{"formula": "niobium oxytrichloride (NbOCl₃)", "sg": "P-42₁m", "case": "+3.6% uniaxial strain along [100]", "xc": "r²SCAN+D3(BJ)", "remark": "doubtful", "directionally averaged hole effective mass (harmonic mean) [mₑ]": 2.966}
{"formula": "SrCaTi₂O₆", "sg": "P4/mmm", "xc": "DFT (PBEsol)", "remark": "doubtful", "directionally averaged hole effective mass (harmonic mean) [mₑ]": 1.129}
{"formula": "YAlN₂", "sg": "P-6m2", "xc": "DFT-LDA", "remark": "doubtful", "directionally averaged hole effective mass (harmonic mean) [mₑ]": 0.254}
{"formula": "ordered MoSe₀.₂₅Te₁.₇₅", "sg": "Pm", "case": "+1.5% biaxial strain in the (001) plane", "xc": "GLLB-SC", "directionally averaged hole effective mass (harmonic mean) [mₑ]": 1.790}
{"formula": "alpha-silver antimony sulfide", "sg": "C2/c", "case": "+0.75% uniaxial strain along [001]", "xc": "DFT (r2SCAN)", "directionally averaged hole effective mass (harmonic mean) [mₑ]": 1.019, "E_strain [meV per atom]": 0.134, "uniaxial stress (+ tensile, − compressive) [GPa]": 0.256}
{"formula": "TiSn₂S₆", "sg": "P-3m1", "case": "+2.4% biaxial strain in the (0001) plane", "xc": "PBE+D3(BJ)", "remark": "doubtful", "directionally averaged hole effective mass (harmonic mean) [mₑ]": 0.831}
{"formula": "ordered W₀.₇₅Mo₀.₂₅Se₂", "sg": "Pmm2", "case": "+3% biaxial strain in the (010) plane", "xc": "GFN1-xTB (tight binding)", "directionally averaged hole effective mass (harmonic mean) [mₑ]": 0.618, "E_strain [meV per atom]": 19.13, "mean biaxial stress (tension positive) [GPa]": 5.128}
{"formula": "bromine trifluoride (BrF₃)", "sg": "Cmc2₁", "case": "+0.5% biaxial strain in the (001) plane", "xc": "vdW-DF-C09", "remark": "doubtful: it relaxed to a cell whose proportions differ from the given one's by over 8%", "directionally averaged hole effective mass (harmonic mean) [mₑ]": 1.626, "E_strain [meV per atom]": 0.063, "mean biaxial stress (tension positive) [GPa]": 0.125}
{"formula": "ordered Ga₀.₂₅Al₀.₇₅N", "sg": "Cm", "case": "-0.5% biaxial strain in the (001) plane", "xc": "PBE+D3", "directionally averaged hole effective mass (harmonic mean) [mₑ]": 0.680, "E_strain [meV per atom]": 0.683, "mean biaxial stress (tension positive) [GPa]": -1.996}
{"formula": "1:2 ordered perovskite barium magnesium niobate", "case": "-1.2% uniaxial strain along [0001]", "xc": "r²SCAN+rVV10", "directionally averaged hole effective mass (harmonic mean) [mₑ]": 1.289}
{"formula": "aluminum niobate (AlNbO₄)", "sg": "Imm2", "case": "+1% biaxial strain in the (001) plane", "xc": "DFT (PBEsol)", "remark": "doubtful", "directionally averaged hole effective mass (harmonic mean) [mₑ]": 1.579}
{"formula": "Na₂Bi₂S₃Se", "sg": "Imm2", "xc": "DFT (PBE)", "directionally averaged hole effective mass (harmonic mean) [mₑ]": 0.158}
{"formula": "ordered Sn₀.₅Si₀.₅O₂", "sg": "I-4", "xc": "DFT (r2SCAN)", "remark": "doubtful", "directionally averaged hole effective mass (harmonic mean) [mₑ]": 4.828}
{"formula": "In₂GeSiO₇", "sg": "C2/m", "case": "C2/m order with 100% unlike pairs", "xc": "revPBE", "remark": "doubtful", "directionally averaged hole effective mass (harmonic mean) [mₑ]": 5.334}
{"formula": "H₂Mg₂SiO₅", "sg": "Imm2", "xc": "DFT (PBEsol)", "directionally averaged hole effective mass (harmonic mean) [mₑ]": 6.690}
{"formula": "ordered Ge₀.₂₅Si₀.₇₅", "sg": "Pmm2", "xc": "DFT-LDA", "directionally averaged hole effective mass (harmonic mean) [mₑ]": 0.180}